DFT results

r²SCAN ΔSCF run on low-density a-InGaZnO4 (ρ = 5.24 g/cm³), O atom (neighbours Ga at 1.85 Å (which has 4 O), Ga at 1.90 Å (5 O), In at 2.09 Å (3 O); 3.79 Å from the defect) at an O vacancy holding one H (charge -1; as H on metal; the missing O was bonded to 2 In and 2 Zn; nearest metals In at 1.5 Å, In at 2.1 Å, Zn at 2.5 Å, Zn at 2.6 Å and Ga at 3.9 Å) (remark: not checked against measurements; a learned potential made the glass; metals trap two of the electrons, and in HSE06 such forms are almost never as stable as charge +1; without the cell's charged background, about 0.2 eV higher per unit of positive charge) finished: O 1s binding energy relative to the average for oxygen in the defect-free film = -0.36 eV